First-principles data

cubic carborundum (SiC) [F4̄3m], in uniaxial strain normal to (111), lateral lattice held
functional: r²SCAN
true tensile stress σ at ε = 16.5%: 47.2 GPa
true tensile stress σ at ε = 18%: 45.4 GPa

amorphous phase of In-Ga-Zn-O with 4:1:1 cation stoichiometry, metal atom (of those within 4 Å) whose 1s level changes most at an O vacancy (charge +2)
functional: LAK ΔSCF on r²SCAN geometries
remark: not checked against measurements; a learned potential made the glass; some sites include a lasting rearrangement of the glass
1σ scatter in ΔEB(Zn 2p) over 7 sites where the atom is Zn: 0.21 eV